Q: What does r²SCAN+rVV10 give for Bi3 S6 Sb1 (P2₁/m, #11)?
A: The mean atomic volume is 25.9 Å^3/atom.

Task: estimate the r2SCAN result for gadolinium gallium borate (GdGa₃(BO₃)₄) (R32, #155).
Answer: mean atomic volume 9.7 Å^3/atom

Task: estimate the r²SCAN+U result for chromium(III) fluoride (CrF₃) (R3̄c, #167).
Answer: mean atomic volume 11.6 Å^3/atom

Task: estimate the r2SCAN result for Al2 Cu5 Pd1 (P4/mmm, #123).
Answer: mean atomic volume 12.5 Å^3/atom